Calculated properties

Crystal  Space group  Theory  Result
monoclinic O4PdScZn  C2/c  r2SCAN  energy above hull 84 meV/atom; cohesive energy 4.96 eV/atom; density 5.69 g/cm³
Ra3HgNb2O9  P-3m1  HSE06  calculated band gap 4.27 eV
NaAg3Cl6  Cmmm  r²SCAN+rVV10  absorption of a small sphere in water (400 to 700 nm) 15 μm²/μm³; absorption of a small sphere in water (700 to 1350 nm) 18 μm²/μm³
monoclinic F2O5Rb12  C2/m  r²SCAN+rVV10  energy above hull 54 meV/atom; cohesive energy 2.81 eV/atom; density 3.91 g/cm³
orthorhombic InSe5Y7  Cmcm  r²SCAN+rVV10  electrons per atom (filled shells, Se 4p) 4.6; band centre from the Fermi level (filled shells, Se 4p) -5.11 eV
monoclinic AmF7Pb  P21  r2SCAN  electron density of states mass 0.87 m_e; effective density of conduction states at 300 K 2e+19 per cm³; distance to the next conduction band of its spin 0.09 eV; hole mass 35 m_e; hole density of states mass 15 m_e; effective density of valence states at 300 K 1.4e+21 per cm³
orthorhombic CuRb2S4V  Fddd  r²SCAN+rVV10  gap slope with pressure 9.9 meV/GPa; calculated gap slope with log volume -0.23 eV; calculated least direct gap slope with log volume -0.32 eV; hydrostatic bulk modulus 22.9 GPa
tetragonal AgCa2Pt4Sn3  P-4m2  r2SCAN  nearest neighbours (Pt–Sn) 2.58 Å; nearest neighbours (Pt–Ag) 2.74 Å; nearest neighbours (Ca–Pt) 3.22 Å
monoclinic MgSe2  C2/m  r²SCAN+rVV10  mean electron mass 0.11 m_e
trigonal O6PbRu2  P-31m  r2SCAN  distance to the next valence band of its spin 0.38 eV
monoclinic Ga5Pd2Y4  P2/m  r2SCAN  colour CIELAB (L*) 79; colour CIELAB (a*) 0.00; colour CIELAB (b*) 6; colour CIELAB (C*) 6
monoclinic SSiTe2Y4  P2/m  r²SCAN+rVV10  electrons per atom (filled shells, Te 5p) 4.6; band centre from the Fermi level (filled shells, Te 5p) -3.98 eV; electrons per atom (filled shells, S 3p) 4.7; band centre from the Fermi level (filled shells, S 3p) -5.23 eV
orthorhombic Cu3LiO2  Ibam  r2SCAN  mean electron mass 0.28 m_e
tetragonal LaNi4Sn2  I4/mcm  r2SCAN  interband ε2 (3 eV) 12; interband ε2 (5 eV) 8.5
rhombohedral Br8Cs3GeTl3  R-3m  r²SCAN+rVV10  electron density of states mass 1.3 m_e; effective density of conduction states at 300 K 3.9e+19 per cm³; distance to the next conduction band 0.48 eV; hole mass 11 m_e; hole density of states mass 13 m_e; effective density of valence states at 300 K 1.2e+21 per cm³
monoclinic AuClFRb3  P21/m  r²SCAN+rVV10  electrons per atom (filled shells, F 2p) 5.9; band centre from the valence band top (filled shells, F 2p) -2.29 eV
monoclinic FO2RbSe  P21/m  r2SCAN  field gradient Vzz (Rb) -2.08 ×10²¹ V/m²; field gradient's asymmetry (Rb) 0.23; quadrupole coupling size (Rb) 6.70 MHz; highest NQR line (Rb) 3.38 MHz; field gradient Vzz (Se) -39.7 ×10²¹ V/m²; field gradient's asymmetry (Se) 0.86
SrSc2O4  C2/c  r2SCAN  nearest neighbours (Sc–O) 2.01 Å; nearest neighbours (Sr–O) 2.45 Å
cubic CmAs  Fm-3m  r²SCAN+rVV10  interband ε2 (3 eV) 9.7; interband ε2 (5 eV) 8.9
tetragonal FeNi2Pt6  P42/mnm  r2SCAN  nearest neighbours (Fe–Pt) 2.61 Å; nearest neighbours (Ni–Pt) 2.62 Å
ScMg3Ni4  P4/mmm  r2SCAN  volume 14.3 Å³/atom
tetragonal CrNbO6Zr  P42nm  r²SCAN+U  quadrupole coupling size (Zr) 29.6 MHz; highest NQR line (Zr) 8.73 MHz; field gradient Vzz (Nb) -5.45 ×10²¹ V/m²; field gradient's asymmetry (Nb) 0.67; quadrupole coupling size (Nb) 42.2 MHz; highest NQR line (Nb) 6.77 MHz
trigonal AgAlBaF6  P312  r²SCAN shifted to the HSE06 gap  refractive index at long wavelengths 1.46; electronic permittivity 2.14; refractive index at 589 nm 1.47; birefringence at long wavelengths 0.006; birefringence at 589 nm 0.006; Abbe number 83
NaCaBiCl6  P-31c  r²SCAN+rVV10  electrons per atom (filled shells, Bi 6s) 2.0; band centre from the valence band top (filled shells, Bi 6s) -8.57 eV; electrons per atom (filled shells, Bi 6p) 1.8; electrons per atom (filled shells, Cl 3p) 5.6; band centre from the valence band top (filled shells, Cl 3p) -1.45 eV
triclinic F5Fe6O7  P1  r²SCAN+U  mean Bader charge (Fe) 1.99 e; mean Bader charge (O) -1.15 e; mean Bader charge (F) -0.78 e
cubic O12SrTi4Zn3  Im-3  r2SCAN  mean electron mass 1.00 m_e
tetragonal MnPt5Si  P4/mmm  r2SCAN  log moment slope with log volume 0.33; hydrostatic bulk modulus 222 GPa
Hf4AuC2Bi  P-6m2  r2SCAN  mean Bader basin volume (Hf) 13.5 Å³; mean Bader basin volume (Au) 26.4 Å³; mean Bader basin volume (C) 14.5 Å³; mean Bader basin volume (Bi) 28.4 Å³
Ag2Al2Te3S  C2  r²SCAN+rVV10  hole mass (at 24° from the normal to the ab plane) 0.26 m_e; hole mass (along b) 0.73 m_e; hole mass (at 24° from a) 2.4 m_e
tetragonal AgBiCl6Rb2  I4/m  HSE06  calculated band gap 3.16 eV
tetragonal Mg5Zr  P4/mmm  r2SCAN  volume 22.3 Å³/atom
monoclinic AuBa2In  P21/m  r2SCAN  mean Bader charge (Ba) 1.15 e; mean Bader charge (Au) -1.35 e; mean Bader charge (In) -0.94 e